Simulation summary

[RPBE] diffusion of the pair of substitutional W and a vacancy on Al sites in bulk CsCl-type IrAl (remark: not checked against measurements): migration energy = 3.60 eV
[RPBE on r2SCAN geometries] hexagonal rhenium [P63/mmc], vacancy-mediated migration of Na, substitutional on the Re site, paired with V_Re (remark: not checked against measurements): in-plane migration barrier, (001) plane = 1.54 eV, Em (3D), upper bound = 1.71 eV, highest transition-state energy among the impurity hops, referenced to the ground-state impurity–vacancy complex = 0.30 eV, impurity–vacancy binding energy (positive if attractive) = 0.49 eV
[RPBE on r2SCAN geometries] cubic AlMo3 [Pm-3n], vacancy-mediated migration of Zr, substitutional on the Mo site, paired with V_Mo (remark: not checked against measurements; an upper bound; activation energies built on it missed their lab check): activation energy for migration in three dimensions = 3.74 eV, highest transition-state energy among the impurity hops, referenced to the ground-state impurity–vacancy complex = 3.09 eV
[r2SCAN] diffusion of the pair of substitutional Ti and a vacancy on Ni sites along the Σ9 (221)[1-10] symmetric tilt grain boundary in CsCl-type NiAl (remark: not checked against measurements; a path might leave an antisite behind; a lower path may exist): diffusion barrier along [1-10] = 2.44 eV, diffusion barrier along [11-4] = 3.23 eV, lowest activation energy for migration along the boundary minus that in the bulk = -0.43 eV, migration barrier in the easiest direction minus the bulk's, plus the segregation energy = -1.74 eV
[optB86b-vdW on r2SCAN geometries] cubic AlOs [Pm-3m], vacancy-mediated migration of Ru, substitutional on the Os site, paired with V_Os (remark: not checked against measurements; an upper bound; activation energies built on it missed their lab check): activation energy for migration in three dimensions = 2.78 eV, highest transition-state energy among the impurity hops, referenced to the ground-state impurity–vacancy complex = 2.38 eV
[r2SCAN] Pd2Si [P-62m], Sn migration by the vacancy mechanism, on Pd's site, paired with a vacancy of Pd (remark: not checked against measurements; an upper bound; activation energies built on it missed their lab check): in-plane migration barrier, (001) plane = 1.33 eV, highest transition-state energy among the impurity hops, referenced to the ground-state impurity–vacancy complex = 0.59 eV
[optB86b-vdW on r2SCAN geometries] hexagonal AlTi2N [P63/mmc], vacancy-mediated migration of Li, substitutional on the Al site, paired with V_Al (remark: not checked against measurements; activation energies built on it missed their lab check): in-plane migration barrier, (001) plane = 0.77 eV, highest transition-state energy among the impurity hops, referenced to the ground-state impurity–vacancy complex = 0.67 eV
[RPBE on r2SCAN geometries] cubic tungsten mononitride [Pm-3m], migration of the Hf interstitial (remark: not checked against measurements; a lower path may be missing): activation energy for migration in three dimensions = 6.04 eV, formation energy of the highest transition state for Hf migration, referenced to bulk Hf = 5.03 eV
[RPBE on r2SCAN geometries] cubic purple plague [Fm-3m], vacancy-mediated migration of Ir, substitutional on the Al site, paired with V_Al (remark: not checked against measurements; activation energies built on it missed their lab check): activation energy for migration in three dimensions = 1.88 eV, highest transition-state energy among the impurity hops, referenced to the ground-state impurity–vacancy complex = 1.93 eV
[optB86b-vdW on r2SCAN geometries] cubic trinickel silicide [Pm-3m], vacancy-mediated migration of Sc, starting from Sc_Ni + V_Ni, lowest-energy pair with Sc moved to the Si site (remark: not checked against measurements; an upper bound; activation energies built on it missed their lab check): activation energy for migration in three dimensions = 1.24 eV, highest transition-state energy among the impurity hops, referenced to the ground-state impurity–vacancy complex = 0.06 eV
[RPBE on r2SCAN geometries] Ta2C [P-3m1], V migration by the vacancy mechanism, on Ta's site, paired with a vacancy of Ta (remark: not checked against measurements; activation energies built on it missed their lab check): in-plane migration barrier, (001) plane = 3.17 eV, Em (3D), upper bound = 4.56 eV, highest transition-state energy among the impurity hops, referenced to the ground-state impurity–vacancy complex = 2.96 eV
[r2SCAN] TiAlN2 [I41/amd], Rh migration by the vacancy mechanism, an ordered alloy, on N's site, paired with a vacancy of N (remark: not checked against measurements; activation energies built on it missed their lab check): activation energy for migration in three dimensions = 3.89 eV, highest transition-state energy among the impurity hops, referenced to the ground-state impurity–vacancy complex = 1.06 eV
[PBEsol] diffusion of the pair of substitutional Ti and a vacancy on Al sites in bulk θ-CuAl2 (remark: not checked against measurements): migration energy = 1.39 eV
[PBEsol on r2SCAN geometries] hexagonal vanadium nitride [P-6m2], vacancy-mediated migration of Ni, on the V sublattice, in a pair with one V vacancy (remark: not checked against measurements; activation energies built on it missed their lab check): in-plane migration barrier, (001) plane = 2.33 eV, Em (3D), upper bound = 2.97 eV, highest transition-state energy among the impurity hops, referenced to the ground-state impurity–vacancy complex = 1.94 eV
[optB86b-vdW on r2SCAN geometries] hexagonal tantalum nitride [P-62m], vacancy-mediated migration of Hf, substitutional on the Ta site, paired with V_Ta (remark: not checked against measurements; activation energies built on it missed their lab check): in-plane migration barrier, (001) plane = 3.57 eV, Em (3D), upper bound = 4.18 eV, highest transition-state energy among the impurity hops, referenced to the ground-state impurity–vacancy complex = 2.99 eV
[RPBE] diffusion of the Al vacancy along the coincidence interface of Al-terminated θ-CuAl2(001) with Ta-terminated WC-type TaN(0001), 3:15 surface unit cells, twist angle 15°, in-plane strain in TaN of 0.1% and -3.7% (remark: the same calculation in r2SCAN missed its lab check; an idealized interface): diffusion barrier along [010] = 0.87 eV, diffusion barrier along [-100] = 0.87 eV, lowest activation energy for migration along the boundary minus that in the bulk = 0.35 eV, migration barrier in the easiest direction minus the bulk's, plus the segregation energy = -0.44 eV
[PBEsol on r2SCAN geometries] orthorhombic dinickel silicide [Pnma], vacancy-mediated migration of Mg, substitutional on the Ni site, paired with a Ni vacancy, b < a < c setting (remark: not checked against measurements; activation energies built on it missed their lab check): diffusion barrier along [100] = 1.57 eV, upper bound on Em for in-plane migration in (001) = 1.69 eV, Em (3D), upper bound = 1.87 eV, highest transition-state energy among the impurity hops, referenced to the ground-state impurity–vacancy complex = 1.32 eV
[r2SCAN+rVV10] diffusion of the pair of substitutional S and a vacancy on Al sites in bulk Al3Sc (remark: the same calculation in r2SCAN missed its lab check): migration energy = 1.41 eV
[optB86b-vdW on r2SCAN geometries] tetragonal Nb4N3 [I4/mmm], migration of the Pd interstitial (remark: not checked against measurements): in-plane migration barrier, (001) plane = 3.29 eV, Em (3D), upper bound = 4.08 eV, formation energy of the highest transition state for Pd migration, referenced to bulk Pd = 7.09 eV
[PBEsol on r2SCAN geometries] tetragonal Ti2CN [I41/amd], migration of the Nb interstitial, alloy with an ordered atomic arrangement (remark: not checked against measurements): diffusion barrier along [010] = 1.86 eV, activation energy for migration in three dimensions = 2.47 eV, formation energy of the highest transition state for Nb migration, referenced to bulk Nb = 10.84 eV, energy cost of the true interstitial over the most stable form, where it replaces a host atom on its site = 1.31 eV, interstitial migration energy Em along a path that never takes a substitutional site = 1.16 eV
[RPBE on r2SCAN geometries] tetragonal dimolybdenum nitride [I41/amd], migration of the Mg interstitial (remark: not checked against measurements; the host's order may not be its lowest; the perfect host can distort, which makes this less sure; a lower path may be missing): activation energy for migration in three dimensions = 0.66 eV, formation energy of the highest transition state for Mg migration, referenced to bulk Mg = 6.09 eV
[r2SCAN] TiSi [Pnma], Ru migration by the vacancy mechanism, on Ti's site, paired with a vacancy of Ti, axes b < c < a (remark: not checked against measurements; activation energies built on it missed their lab check): diffusion barrier along [010] = 3.30 eV, Em (3D), upper bound = 3.76 eV, highest transition-state energy among the impurity hops, referenced to the ground-state impurity–vacancy complex = 2.73 eV
[RPBE on r2SCAN geometries] cubic hafnium carbide [Fm-3m], vacancy-mediated migration of Na, substitutional on the Hf site, paired with V_Hf (remark: not checked against measurements; a lower path may be missing; activation energies built on it missed their lab check): activation energy for migration in three dimensions = 5.17 eV, highest transition-state energy among the impurity hops, referenced to the ground-state impurity–vacancy complex = 3.90 eV
[RPBE on r2SCAN geometries] tetragonal Ta4N5 [I4/m], migration of the Ti interstitial (remark: not checked against measurements): diffusion barrier along [001] = 4.89 eV, Em (3D), upper bound = 5.05 eV, formation energy of the highest transition state for Ti migration, referenced to bulk Ti = 4.14 eV